According to DFT-LDA, TiSn3S8 [R-3m] (+2.25% biaxial strain in the (0001) plane, other dimensions held) has a calculated band gap of 0.4 eV.
At the DFT (PBEsol) level, Sn3SeTe2 [P-3m1] (-0.75% biaxial strain in the (0001) plane) shows a strain normal to the (0001) plane of 0.784 %.
According to DFT-LDA, Zn2STe [R3m] has a calculated band gap of 0.3 eV. In experiments on ZnS0.5Te0.5 (alloy), the band gap is 2.36 eV.
At the DFT (r2SCAN) level, Ti3TaIrCu5 [Amm2] (at 8 GPa) shows a density of states within about 0.2 eV of the Fermi level of 0.458 states/eV per atom.
At the SevenNet-l3i5 (machine-learned potential) level, Ta3Mo3C4Si2 [No. 164] shows a formation energy of -0.3 eV per atom.
At the MACE-MPA-0 (machine-learned potential) level, the tantalum vanadium nitride Ta2VN3 [No. 189] shows a volume of 11 Å³ per atom.
At the PET-OMat-S (machine-learned potential) level, double perovskite Sr2MgWO6 [No. 87] (-1% biaxial strain parallel to (001)) shows a volume of 13 Å³ per atom.
At the DFT (r2SCAN) level, NaLiSn4As4 [P2/m] (+1.6% biaxial strain in the (001) plane) shows a longest distance from As to its first shell of neighbours of 3.033 Å and a strain normal to the (001) plane of -1.317 %.
At the DFT (PBE) level, the zinc tantalum oxide Zn2Ta2O7 [No. 12] shows a density of 6.543 g/cm³, a mean distance to the nearest neighbour of 1.894 Å, a lattice constant b of 8.653 Å, a lattice constant c of 5.393 Å, a β of the conventional cell of 104.3 ° and a mean distance from the Ta site to its 4 nearest neighbours of 1.890 Å.
At the WC level, intermetallic LaAu [No. 63] shows a density of states within about 0.2 eV of the Fermi level of 0.727 states/eV per atom and a mean Fermi velocity of 4.416 10⁵ m/s.
According to rVV10, Mo3ReS6Se2 [No. 8] (applied [100]–[010] shear of +3%) has a density of states within about 0.4 eV of the Fermi level of 0.290 states/eV per atom, an energy relative to the unstrained cell of 0.909 meV/atom and a shear stress of 0.494 GPa.
According to DFT (PBE), the potassium sodium lithium selenide KNaLi2Se2 [No. 99] (+1% biaxial strain parallel to (001)) has a lattice constant a of 4.409 Å, a density of 2.811 g/cm³, a mean distance to the nearest neighbour of 2.818 Å, a shortest distance from Na to its first shell of neighbours of 3.211 Å and a longest distance from Na to its first shell of neighbours of 3.874 Å.
At the HSE06@PBE level, AlB2N3 [No. 8] (pressurized to 12 GPa) shows a calculated smallest direct gap of 4.633 eV.
According to DFT-LDA, the barium arsenide BaAs2 [No. 191] (fixed BaSi2 cell) (remark: doubtful) has a mean Fermi velocity of 7.313 10⁵ m/s.
According to PBEsol+SOC, the hafnium niobium silicide HfNbSi4 [No. 38] has a density of states within about 0.2 eV of the Fermi level of 0.467 states/eV per atom.
According to DFT (PBEsol), the lithium bismuth titanium oxide LiBiTi2O6 [No. 146] (-2% biaxial strain parallel to (0001)) has a calculated smallest direct gap of 2.902 eV.